compound  space group  system  method  remark  result
Ga<sub>8</sub>PN<sub>5</sub>As<sub>2</sub>  Imm2  -  PBEsol  -  calculated E<sub>g</sub> 0.00 eV
ordered In₀.₂₅Ga₀.₂₅Al₀.₅P(010) slab  Cm  7.9 Å film  HSE06@PBE  -  calculated direct gap E<sub>g</sub>,dir 2.395 eV
TiNbN<sub>2</sub>(11-20) slab  P3m1  slab thickness = 4.8 Å  PBEsol  doubtful: it includes the strain energy of another functional's geometry  surface formation energy 1.60 J m⁻²
PrSbTe  P4/nmm  -  PBE  -  V/N 30.1 Å^3/atom
Li<sub>3</sub>PSeS<sub>3</sub>  Cm  chlorine at the selenium position, 1/8 substitution  HSE06  doubtful  calculated largest energy gap near the Fermi level 1.774 eV
bismuth niobium telluride BiNbTe₄  #31  (100) face, 5.7 Å film  PBE  -  calculated direct gap E<sub>g</sub>,dir 0.458 eV
GaAlNP  Pm  germanium at the nitrogen position (next to 3 Al and 1 Ga), 1/8 substitution  PBEsol  -  DOS within ~0.4 eV of E<sub>F</sub> 0.127 states/eV per atom
Bi<sub>2</sub>In<sub>2</sub>As<sub>3</sub>Br<sub>3</sub>  Cm  -  PBE+D3(BJ)  -  enthalpy of formation -0.38 eV atom⁻¹
Ba<sub>2</sub>PbTi<sub>3</sub>O<sub>9</sub>  P3m1  -  PBE  -  V/N 13.3 Å^3/atom
W<sub>3</sub>MoSi<sub>8</sub>(010) slab  Cmmm  slab thickness = 7.9 Å  r2SCAN  -  calculated E<sub>g</sub> 0.00 eV
In<sub>2</sub>NAs(100) slab  Pmn2<sub>1</sub>  slab thickness = 3.9 Å  PBE+D3(BJ)  -  VBM depth below vacuum 5.08 eV
spinel ZnIn2O4  Fd-3m  neutral Zn vacancy, 28-atom cell  r2SCAN  -  total magnetic moment per cell 1.988 μB; maximum site-projected spin moment 0.430 μB
ScLa<sub>2</sub>FeO<sub>6</sub>  R-3  -  r2SCAN+rVV10  not the ground state  total magnetic moment per atom 0.50 μ_B/atom
kyanite (Al2SiO5)  P-1  neutral Si vacancy (site 1 of 2), 32-atom cell  r2SCAN  -  total magnetic moment per cell 4 μB
hexagonal GST-147  P-3m1  neutral copper interstitial defect, supercell of 36 atoms  PBE  -  calculated gap between the highest occupied and lowest unoccupied levels 0.000 eV
MgHgSeTe  R3m  (11-20) surface, 6.7 Å film  r2SCAN  -  electron affinity (EA) 3.86 eV